DFT results

diffusion of the pair of substitutional Zr and a vacancy on Si sites along the (211) twin boundary in C11b WSi2 by RPBE (remark: not checked against measurements; may be too low, as the bulk's cell is small) → ΔE_seg (reference: same defect in bulk WSi2, negative = segregation favored) -2.85 eV
gas-phase protolysis Ni(EtCp)2 + N2H4 → Ni(NH2NH)(EtCp) + EtCpH, EtCpH: 1-ethylcyclopentadiene by ωB97X-D3(BJ) → ΔS‡ for the triplet channel referenced to the isolated reactants (T = 298 K, p = 1 bar) -173.9 J/(mol K), ΔZPVE from separated reactants to the transition state on the triplet PES -7.2 kJ mol⁻¹
trigonal V2N (divanadium nitride) (P-31m, no. 162), one B atom captured by the V monovacancy, B adjacent to 1 N by PBEsol on rescaled r²SCAN geometries (remark: not checked against measurements; the lowest interstitial has a host atom off its site, which may take a high barrier to reach; in the undisturbed crystal it would dissolve less, bind to vacancies more strongly and perhaps move faster) → binding energy E_b between the vacancy and the B interstitial (zero-point vibrations omitted, positive if binding is favourable) 0.47 eV, B–vacancy binding energy (relative to interstitial B, positive for attraction, with r2SCAN ZPE correction) 0.50 eV
clean (001) facet of m-WO3, etch step *W + *OH + HCl(g) → *W-Cl + H2O(g) (HCl turning OH into H2O; once the site has reacted with 1 HCl), 1.08 nm² slab cell by RPBE//r²SCAN+rVV10 (remark: not checked against measurements; other bonds change too) → best-site net reaction energy including product desorption, relative to the separated reactants 0.34 eV
regular N atom near the interface of nitrided SiO2 on the polar faces of 4H-SiC, 1.0 Å into the 4H-SiC from interface 2, the C face, (000-1), of 4H-SiC against nitrided SiO2, total charge +1, reaction: H in a bond of the channel → H on the interface's N by HSE06 + transition-state theory with a kT/h prefactor (remark: one path at one site in one model; the reactants have a lower arrangement; not checked against measurements) → log10(k_f/s⁻¹) with zero-point energy correction at 125 °C 9.4, log10(k_f/s⁻¹) with zero-point energy correction at 400 °C 11.1
amorphous In-Zn oxide (In:Zn = 1:2), O atom (bonded to 2 In and 2 Zn; 3.31 Å from the defect) at an O vacancy (charge 0; the missing O was bonded to 2 In and 1 Zn; nearest metals In at 1.6 Å, Zn at 1.6 Å, In at 2.1 Å, Zn at 2.9 Å and Zn at 3.2 Å) by r2SCAN (remark: not checked against measurements; a learned potential made the glass; with the core hole its sign may differ) → initial-state oxygen 1s core-electron binding energy minus its mean value in the film without defects 0.14 eV, change in the atom's initial-state O 1s binding energy on introducing the defect 0.03 eV
an O vacancy with added 2 H near the interface of Al2O3 on As-terminated In0.5Ga0.5As(001), 1.0 Å into the amorphous Al2O3 from interface 1, the upper As-terminated (001) face of In0.5Ga0.5As against Al2O3 by TASK (remark: one site in one model; includes a wider rearrangement of the stack; the same calculation in HSE06 missed its lab check) → Fermi level position above the In0.5Ga0.5As VBM where the stable charge state changes between 0 and -2 0.66 eV
intermediate of the gas-phase ligand exchange Ti(CH3)CpCl2 + Al(CH3)3 → Ti(CH3)2CpCl + Al(CH3)2Cl, singlet state, after bond formation but before bond cleavage by ωB97X-D3(BJ) → scissile Ti–Cl bond distance 2.49 angstrom, Mayer bond order for the titanium–chlorine bond that undergoes cleavage in the reaction 0.63, scissile Al–C bond distance 2.05 angstrom, Mayer bond order for the aluminum–carbon bond that undergoes cleavage in the reaction 0.64, separation of the titanium and carbon atoms between which the reaction forms a bond 2.44 angstrom, Mayer bond index of the Ti-C bond that the reaction creates 0.57
a-Ga2O3, Ga atom (bonded to 6 O; 3.44 Å from the defect) at an O vacancy holding two H (charge 0; as two H on metals; the missing O was bonded to 3 Ga; nearest metals Ga at 1.8 Å, Ga at 1.9 Å, Ga at 2.0 Å, Ga at 2.8 Å and Ga at 3.2 Å) by r2SCAN (remark: not checked against measurements; a learned potential made the glass; with the core hole its sign may differ) → initial-state gallium 1s core-electron binding energy minus its mean value in the film without defects -0.64 eV, change in the atom's initial-state Ga 1s binding energy on introducing the defect -0.03 eV
the aqueous cleavage of the Si-H bond of Si(OSiH3)(SiH3)2-H (a cluster model of silicon's native oxide) by water (helped by H3PO4), 3 further explicit waters, etchant at 1 mol/L, an alternative to the lowest path found, associative path by LC-ωPBE-D3(BJ)/SMD//B3LYP-D4 (remark: this method missed its lab check) → Gibbs free energy of activation ΔG‡ at 25 °C for the greatest climb from the reactants or any previously reached minimum 104.6 kJ mol⁻¹
monoclinic ZrO2 (P21/c), Si on Zr's site next to Si on Zr's site, charge +1, spin 1/2, about C1 symmetry by DD-PBE0 on HSE06 geometries → net unpaired spin on all oxygen atoms combined 1.02 electrons, net unpaired spin on all silicon atoms combined 0.00 electrons, net unpaired spin on all zirconium atoms combined -0.02 electrons
trigonal Ni2Al3 (P-3m1, no. 164), interstitial P diffusion, ground state P_Al with the Al atom pushed out, slow axis [001] by r²SCAN+rVV10 + harmonic transition-state theory on rescaled r²SCAN geometries and vibrations (remark: not checked against measurements; one saddle of the network is mostly a move of host atoms, with an assumed prefactor; most of the impurity would be trapped at vacancies, so a measured diffusivity would be lower) → log10 of the diffusion coefficient in m²/s at 100 °C -43.7, log10 of the diffusion coefficient in m²/s at 400 °C -26.6, log10 of the diffusion coefficient in m²/s at 800 °C -18.7, Arrhenius activation energy E_a of diffusion at 400 °C 2.83 eV, log₁₀[D₀/(m² s⁻¹)] at 400 °C -5.4
amorphous SiO2 slab bearing 4.1 OH per square nanometer of surface, band of the Si-O stretch of O bonded to Hf and Si (mixed with the Hf-O stretch of O bonded to Hf and Si; motion of the slab's own bonds; one mode per cell) at the reacting site before the step O-H* + O-HfBr3* → (O)2HfBr2* + HBr (earlier: HfBr4 binds at O-H and loses Br as HBr), 1.5 nm² per periodic cell by PBEsol (remark: one small patch, and a learned potential made the glass) → average length of the stretching bonds 1.600 angstrom
trigonal Nb2N (diniobium nitride) (P-31m, no. 162), solute Na atoms, element-rich limits at μ_i = μ_i(pure element) or where a vacancy formation energy reaches zero, other compounds neglected by optB86b-vdW on r²SCAN geometries (remark: not checked against measurements) → activation energy for interstitial diffusion at equilibrium under Nb-rich conditions, referenced to the most stable site 5.46 eV, activation energy for interstitial diffusion at equilibrium under N-rich conditions, referenced to the most stable site 7.04 eV
reaction CH3CH(CH3)OH* → CH3C(CH3)OH* + H* on Ru(0001) precovered with 1.3 DMBD per nm², 1.59 nm² cell, dmbd: 2,3-dimethylbutadiene by rev-vdW-DF2 (remark: this method missed its lab check on clean surfaces' barriers; any barrier to entering the layer is left out) → saddle-point energy with respect to the gaseous reactant 0.02 eV
Ta4N3 (I4/mmm), interstitial H, under 1 bar of H2, if no compound forms by r²SCAN+rVV10 on rescaled r²SCAN geometries (remark: not checked against measurements) → log₁₀ solubility of H (H/host atomic ratio) at 100 °C -2.6, log₁₀ solubility of H (H/host atomic ratio) at 400 °C -3.2, log₁₀ solubility of H (H/host atomic ratio) at 800 °C -3.4
product complex of the gas-phase ligand exchange Cu(acac)2 + Si2H6 → CuH(acac) + CH3C(O)CHC(CH3)OSiH2SiH3, doublet; acac: acetylacetonate by PBE0-D3(BJ)//ωB97X-D3(BJ) (remark: not checked against measurements) → relative enthalpy ΔH at 298 K (isolated reactants taken as zero) 61.9 kJ mol⁻¹
Si3Ge (P-4m2) with P on 0.521% of the Si sites (1.9×10²⁰ cm⁻³), ordered alloy, periodic array of neutral dopants, site beside 4 Si, at the undoped r2SCAN lattice, site symmetry -42m, no spin-orbit coupling by r2SCAN (remark: not checked against measurements; another form is close in energy, and other methods may prefer it) → number of conduction electrons per impurity atom 1
(01-12) face of α-AlF3 after addition of one AlF3 formula unit, reaction Al* + THF(g) → Al(THF)* at the added Al atom (originally bonded to 5 F), 1.92 nm² slab cell by rev-vdW-DF2//r²SCAN+rVV10 (remark: not checked against measurements; a state may be metastable) → reaction energy ΔE for taking up the ligand -1.05 eV
HfAl2O5 (amorphous), reaction Al-O + HCl → Al-Cl + H-O of one molecule with one Al-O bond, at a 1.8 Å scissile bond chosen as representative, where the attacked aluminum has 5 O ligands and the leaving oxygen binds 2 Al and 1 Hf at 101° and 103° to the bond by r²SCAN+rVV10 (remark: this method missed its lab check on reaction energies; a learned potential made the glass; other bonds change too; the search is unsure in glasses with a metal; the molecule falls apart with no barrier; the attacked bond doesn't fully break; includes a lasting rearrangement of the glass) → ΔG_rxn (25 °C, each gas at 1 bar) 3.19 eV, ΔG_rxn (400 °C, each gas at 1 bar) 3.81 eV, ΔG_rxn (900 °C, each gas at 1 bar) 4.62 eV
GaN (gallium nitride), defect pair of a Mn atom occupying a Ga lattice site and a Sc atom occupying a Ga lattice site (MnGa–ScGa), charge -1, spin 5/2, about Cs symmetry, nucleus: Ga with 4 N at 1.90 to 1.97 Å, 3.18 Å from the atom with the most spin, mean of 2 alike by HSE06 (remark: the isotropic part lacks core polarization) → principal value of A(⁶⁹Ga) closest to zero 6.45 MHz, ⁶⁹Ga principal hyperfine coupling constant (second largest in magnitude) 7.23 MHz, ⁶⁹Ga A-tensor eigenvalue of largest magnitude 8.63 MHz
Ni2Si (Pnma), dissolved Ir, rich limits set by the pure elements or spontaneous vacancies, ignoring other compounds by optB86b-vdW on r²SCAN geometries (remark: not checked against measurements; the whole cell distorts, so it may depend on the cell's size; this route is in doubt) → activation energy for interstitial diffusion at equilibrium under Ni-rich conditions, referenced to the most stable site 4.51 eV, activation energy for interstitial diffusion at equilibrium under Si-rich conditions, referenced to the most stable site 5.31 eV
bilayer of H-WSTe (S-W-Te from the bottom) sliding from AbA BaB to AbA CbC stacking, stacking listed bottom to top, anions in uppercase by r²SCAN+rVV10 → cell parameter a (kept at the isolated-layer value) 3.350 angstrom
interstitial H in a non-crystalline In-Sn-Zn mixed oxide (In:Sn:Zn = 1:1:1 by moles of metal), 150-atom supercell, sample 2 by DD-PBE0 (remark: a learned potential made the glass; not checked against measurements) → depth of the (+1/-1) level below the conduction band edge with each charge state at its most stable site and only the hydride counted at -1 -0.93 eV, (+1/-1) charge transition level below the conduction band minimum, between the most stable site of each charge state -0.43 eV